First-principles data

cubic MoC (Fm-3m, cubic) was studied in DFT-LDA, where its electronic DOS in a window of about ±0.2 eV centered on the Fermi energy equals 0.660 states/eV per atom and its average electron speed at the Fermi level equals 5.651 10⁵ m/s. Within rVV10, HfZrPtS₆ (Cm, monoclinic) is found to have a bulk modulus of 39 GPa.